r2SCAN ΔSCF on r2SCAN+rVV10 geometries run on bare Co(0001), O atom (bonded to O, and to 2 Co of the surface) of intact adsorbed O2, coverage 1.19 per nm² (remark: at best metastable, as a reacted form is lower) finished: binding energy of the O 1s photoemission line (zero at the Fermi level, calibrated using one measured line) = 530.75 eV
GGA-PBEsol run on o-HfO2 (Pca2_1, No. 29), Cu in an interstitial position, minimum-energy geometry along the jump path (remark: not checked against measurements) finished: relaxation volume in charge state +1 with the Fermi level at the valence band maximum = 8.5 Å³, defect relaxation volume in charge state +1 at E_F = E_CBM = 10.3 Å³
rev-vdW-DF2 run on W substituting for one Mo atom at a depth of 2.4 Å in Si-terminated Mo3Si(110) finished: height of W relative to the top atomic plane of the clean surface = -2.37 Å, off-centre displacement of the tungsten atom = 0.01 Å, nearest-neighbor W–Mo distance = 2.50 Å, nearest-neighbor W–Si distance = 2.55 Å, q_Bader(W) = 0.09 e, maximum host-atom displacement = 0.03 Å
r2SCAN on r2SCAN+rVV10 geometries run on amorphous-phase Al2O3, reaction Al-O + HF → Al-F + H-O of one molecule with one Al-O bond, single reaction site picked for a low TS: breaking bond 1.85 Å, first shell of attacked Al 5 O, first shell of leaving O 3 Al, angles to the bond at leaving atom 92° and 145° (remark: not checked against measurements; a learned potential made the glass; the search is unsure in glasses with a metal) finished: insertion energy of the intact molecule from the gas phase to a site beside the bond in the empty glass = -0.36 eV
LDA run on rutile TiO2 with 2 Sc for Ti and 1 O vacancy in 8 formula units, lowest arrangement found, (101) film clamped to the lattice of MoO2, space group P1, the ideal rutile cell's axes, single domain at 0 K and fixed strain (remark: the same calculation in r2SCAN+rVV10 missed its lab check; undoped rutile TiO2 comes out much too soft) finished: average static dielectric constant = 42.1, out-of-plane static dielectric constant = 36.5, a-axis static dielectric constant = 41.7, b-axis static k value = 45.8, static ε_r along c = 38.9
scalar-relativistic r2SCAN run on an isolated pair of neutral Mo and Cd atoms, lowest electronic state found, spin-unrestricted finished: N↑ − N↓ at 2.4 Å separation = 6, N↑ − N↓ at 2.6 Å separation = 6, N↑ − N↓ at 2.8 Å separation = 6
harmonic transition-state theory on optB88-vdW//rev-vdW-DF2 run on dissociation of adsorbed RuH(PF2)2(PF3)2 into adsorbed Ru(PF2)2(PF3)2 and H on Ru(0001) (remark: the same calculation in rev-vdW-DF2 missed its lab check on barriers; a bond is so stretched that an adsorbate may be little more than its pieces) finished: log10 of the rate constant of the forward reaction in s⁻¹ at 200 °C = 12.7, log10 of the rate constant of the forward reaction in s⁻¹ at 300 °C = 12.7, log10 of the rate constant of the forward reaction in s⁻¹ at 400 °C = 12.8
r2SCAN+rVV10 run on β-Si3N4(0001) with 6.0 NH2 and 6.0 NH per nm², gain peak (mostly the symmetric N-H stretch of hydrogen-bonded NH2 bonded to Si) in the infrared difference spectrum (after less before, reacting groups only, field normal to the surface, 20 cm-1 line width) of the step N-H* + HfCp(NMe2)3 → N-Hf(C5H5)(NMe2)2* + HNMe2, 1.5 nm² cell (remark: not checked against measurements; the product may have lower forms) finished: increase in infrared intensity per cell (equivalent single line of the same height) = 32 km/mol
r2SCAN-D4//ωB97X-D3(BJ) run on gas-phase reaction Si(CH3)3(OCH3) + Si(OH)2(OSiH3)2 → Si(CH3)3(OSi(OH)(OSiH3)2) + CH3OH, second reactant: a molecular model of a geminal silanol; surface modeled: silica (remark: not checked against measurements) finished: 298 K activation enthalpy for the singlet channel measured from the separated-reactant asymptote = 87.8 kJ/mol
transition-state theory on r2SCAN+rVV10 (no better than guessing on published processes) run on clean Ru(0001) vs. SiOCH modelled as methylated a-SiO2 with 2.8 Si-CH3/nm² and 1.4 OH/nm², initial uptake of tricarbonyl(trimethylenemethane)ruthenium after the inhibitor butylamine (100 Pa; a layer with a one-molecule gap in each cell wherever it stays), P_prec = 10 Pa (remark: this method missed its lab check on sticking probabilities; first steps on ideal surfaces, not a film's selectivity; one patch of a glass that a learned potential made; the slab may have a lower form; this approach missed its lab check on selectivity; uptake on Ru(0001) may be too high; uptake on SiOCH may be too low) finished: log10 of the uptake rate ratio of Ru(0001) to SiOCH at 150 °C = 11.0
optB88-vdW//rev-vdW-DF2 run on dissociation of adsorbed MoOBr3 into adsorbed MoOBr2 and Br on Mo(110) (remark: the same calculation in rev-vdW-DF2 missed its lab check; further bonds break past the saddle) finished: transition-state energy relative to the adsorbed reactant = 0.07 eV
r2SCAN+rVV10 on r2SCAN geometries run on interstitial Ga in a-SiCN:H with 21 at.% H, ε_F = E_g/2, referenced to the VBM (remark: not checked against measurements; the glass is a bond-switching model; no lower charge was tried; the guest binds to a flaw of the glass in some cells) finished: q of the most stable charge state = 0.00 e